formula, space group, functional, result, measured
rhombohedral tungsten(IV) telluride (WTe₂), "R3m, no. 160", r²SCAN+rVV10, mass per unit volume 9.38 g cm⁻³; energy relative to the most stable decomposition products 35 meV/atom; cohesive energy 4.55 eV/atom, WTe2 (Pmn21): density = 9.4 g/cm³
tetragonal P₄PaTh₂, "I4̄2d, no. 122", r²SCAN, mass per unit volume 8.68 g cm⁻³; cohesive energy 6.05 eV/atom; density of states at the Fermi level 0.625 per eV per atom, -
monoclinic Ba₄CuNiO₁₂Ti₂, "C2/m, no. 12", r²SCAN, mass per unit volume 6.10 g cm⁻³; energy relative to the most stable decomposition products 66 meV/atom; cohesive energy 5.54 eV/atom, -
tetragonal thallium indium sulfide (TlInS₂), "I4̄2d, no. 122", r²SCAN+rVV10, mass per unit volume 5.80 g cm⁻³; energy relative to the most stable decomposition products 72 meV/atom; cohesive energy 3.43 eV/atom, -
tetragonal N₇SnY₇, "P4/mmm, no. 123", r²SCAN, mass per unit volume 5.97 g cm⁻³; energy relative to the most stable decomposition products 75 meV/atom; cohesive energy 6.13 eV/atom; density of states at the Fermi level 0.07 per eV per atom, -
triclinic Ba₃O₈, "P1̄, no. 2", r²SCAN+rVV10, mass per unit volume 4.95 g cm⁻³; cohesive energy 4.42 eV/atom, -
orthorhombic BeMgTe₂, "Pca2₁, no. 29", r²SCAN+rVV10, mass per unit volume 4.36 g cm⁻³; energy relative to the most stable decomposition products 38 meV/atom; cohesive energy 3.38 eV/atom, -
Sc6Hf8N15, I4/m, r²SCAN, mass per unit volume 9.30 g cm⁻³; energy relative to the most stable decomposition products 22 meV/atom; cohesive energy 7.11 eV/atom; density of states at the Fermi level 0.18 per eV per atom, -
monoclinic O₁₁W₄, "P2/c, no. 13", r²SCAN, mass per unit volume 7.04 g cm⁻³; energy relative to the most stable decomposition products 104 meV/atom; cohesive energy 6.41 eV/atom, -
tetragonal Ag₆Al₂Zr, "I4/mmm, no. 139", GGA-PBEsol, mass per unit volume 8.64 g cm⁻³; energy relative to the most stable decomposition products 49 meV/atom; density of states at the Fermi level 0.33 per eV per atom, -
orthorhombic BiMn₃, "Pmmn, no. 59", r²SCAN, mass per unit volume 7.44 g cm⁻³; energy relative to the most stable decomposition products 84 meV/atom; cohesive energy 2.93 eV/atom; density of states at the Fermi level 0.56 per eV per atom, -
monoclinic Mo₃Te₁₀V₂, "C2/m, no. 12", r²SCAN+D4, mass per unit volume 7.15 g cm⁻³; energy relative to the most stable decomposition products 84 meV/atom; density of states at the Fermi level 0.30 per eV per atom, -